Calculated properties

r2SCAN-D4/SMD//B3LYP-D4 run on splitting of Si(SiH₃)(SnH₃)(OH)-SiH₃ (a cluster standing in for SiGeSn) at its Si-Si bond by HF in water, 3 added explicit waters, c(etchant) = 1 mol/L, along the associative path (remark: this method missed its lab check; a structure keeps a stray imaginary mode) finished: ΔG(TS2) vs. separated reactants (Si–Si cleavage, 2 H transfers, 25 °C) = 96.5 kJ/mol
LC-ωPBE-D3(BJ)/SMD//B3LYP-D4 run on the aqueous cleavage of the Si-Ge bond of SiH2(OH)-GeH3 (a cluster model of SiGe) by OH⁻, 3 further explicit waters, etchant at 1 mol/L, associative path (remark: this method missed its lab check; in ωB97M-V/SMD it lies below a neighboring minimum, so is no barrier from that side) finished: ΔG‡(TS2) with respect to the separated reactants for Si–Ge bond scission at 25 °C = 20.7 kJ/mol